{"formula": "Au3Ag4", "sg": "Immm", "xc": "r2SCAN+SOC", "E_form [eV atom⁻¹]": -0.07}
{"formula": "Li2SrTe2", "sg": "P-3m1, #164", "xc": "mBEEF", "E_form [eV atom⁻¹]": -1.49}
{"formula": "Rb2TaSCl5", "sg": "I4mm", "xc": "rev-vdW-DF2", "E_form [eV atom⁻¹]": -1.84}
{"formula": "VWO5", "sg": "Amm2, #38", "xc": "optB88-vdW", "remark": "doubtful: it includes the strain energy of another functional's geometry", "E_form [eV atom⁻¹]": -2.17}
{"formula": "Ga2B6N5P3", "sg": "P3m1, #156", "xc": "PET-OMat-S (machine-learned potential)", "E_form [eV atom⁻¹]": -0.29}
{"formula": "ZrZnGa2", "sg": "P4/mmm", "xc": "RPA@r2SCAN", "E_form [eV atom⁻¹]": -0.53}
{"formula": "ordered Mg0.5Cd0.5O", "sg": "C2/c, #15", "xc": "PBEsol+D3(BJ)", "remark": "doubtful: it includes the strain energy of another functional's geometry", "E_form [eV atom⁻¹]": -1.82}
{"formula": "Cd4SnSe5", "sg": "Imm2, #44", "xc": "LDA", "remark": "doubtful: it includes the strain energy of another functional's geometry", "E_form [eV atom⁻¹]": -0.41}
{"formula": "PdInSb", "sg": "Fmmm, #69", "xc": "LDA", "remark": "doubtful: it includes the strain energy of another functional's geometry", "E_form [eV atom⁻¹]": -0.33}
{"formula": "NiCu2Sn2", "sg": "P-6m2, #187", "xc": "r2SCAN", "E_form [eV atom⁻¹]": -0.06}
{"formula": "ZrTi4HfN6", "sg": "P3m1", "xc": "HSE06", "E_form [eV atom⁻¹]": -1.78}
{"formula": "BaPtSb", "sg": "P-6m2", "xc": "PET-MAD-S 1.6 (machine-learned potential)", "E_form [eV atom⁻¹]": -1.10}
{"formula": "MgSn3O4", "sg": "Amm2", "xc": "rVV10", "E_form [eV atom⁻¹]": -1.68}
{"formula": "SrPb2Te3", "sg": "P-3m1, #164", "xc": "MS0", "E_form [eV atom⁻¹]": -0.84}
{"formula": "MgCdGe2P4", "sg": "I-4, #82", "xc": "PBEsol", "E_form [eV atom⁻¹]": -0.19}
{"formula": "BaPdO3", "sg": "P63/mmc, #194", "xc": "vdW-DF-C09", "E_form [eV atom⁻¹]": -1.86}